{"compound": "alpha-GaN", "system": "Os(Ga), net magnetization 0 μB (q = +1), 1 μB (q = 0)", "method": "r2SCAN meta-GGA", "remark": "one charge would lose its carrier to a band; such barriers missed their lab check, and real ones can be far lower", "classical capture barrier from the configuration-coordinate curves (electron capture at charge +1) [eV]": 0.15, "classical capture barrier from the configuration-coordinate curves (hole capture at charge 0) [eV]": 1.32}
{"compound": "diamond cubic Si", "system": "v(Si)–S(Si), net magnetization 0 μB (q = 0), 1 μB (q = -1)", "method": "DD-r2SCAN", "remark": "the spin is unsure; a lower electronic state was found; the carrier changes its orbital on the way; such barriers missed their lab check, and real ones can be far lower", "classical capture barrier from the configuration-coordinate curves (electron capture at charge 0) [eV]": 0.00, "Marcus capture barrier (electron capture at charge 0) [eV]": 0.00}
{"compound": "beta-Si3N4", "system": "v(Si), net magnetization 1 μB (q = -1), 0 μB (q = -2)", "method": "HISS", "remark": "such barriers missed their lab check, and real ones can be far lower", "classical capture barrier from the configuration-coordinate curves (electron capture at charge -1) [eV]": 2.49, "Marcus capture barrier (hole capture at charge -2) [eV]": 0.33}
{"compound": "α-quartz SiO2", "system": "Pd(Si), net magnetization 1 μB (q = +1), 2 μB (q = 0)", "method": "DD-r2SCAN", "remark": "the spin is unsure; a lower state was found; from an extrapolated curve; such barriers missed their lab check, and real ones can be far lower", "classical capture barrier from the configuration-coordinate curves (hole capture at charge 0) [eV]": 0.44}
{"compound": "monoclinic HfO2", "system": "Rh(Hf), net magnetization 3 μB (q = +2), 2 μB (q = +1)", "method": "HISS", "remark": "the same atoms are lower as another defect; the spin is unsure; a lower electronic state was found; the host also self-traps holes; such barriers missed their lab check, and real ones can be far lower", "classical capture barrier from the configuration-coordinate curves (hole capture at charge +1) [eV]": 0.04, "Marcus capture barrier (hole capture at charge +1) [eV]": 0.04}
{"compound": "4H-SiC", "system": "v(C)–Ti(Si), hk pair with h on the C sublattice and k on the Si sublattice, net magnetic moment 0 μB when the charge is 0 and 1 μB when it is -1", "method": "r2SCAN meta-GGA", "remark": "the spin is unsure; a lower electronic state was found; from an extrapolated curve; such barriers missed their lab check, and real ones can be far lower", "classical capture barrier from the configuration-coordinate curves (electron capture at charge 0) [eV]": 0.23}
{"compound": "corundum (Al2O3)", "system": "O(i), net magnetization 1 μB (q = -1), 0 μB (q = -2)", "method": "HSE06 hybrid DFT", "remark": "one charge is never the lowest (negative U); from an extrapolated curve; such barriers missed their lab check, and real ones can be far lower", "classical capture barrier from the configuration-coordinate curves (hole capture at charge -2) [eV]": 0.23}
{"compound": "baddeleyite (ZrO2)", "system": "Si(Zr), spin-polarized, total moment 0 μB at charge state 0 and 1 μB at charge state -1, not the lowest-energy structure but a metastable one at charge state 0", "method": "HSE06 hybrid DFT", "remark": "from an extrapolated curve; such barriers missed their lab check, and real ones can be far lower", "classical capture barrier from the configuration-coordinate curves (electron capture at charge 0) [eV]": 0.25, "Marcus capture barrier (electron capture at charge 0) [eV]": 0.15}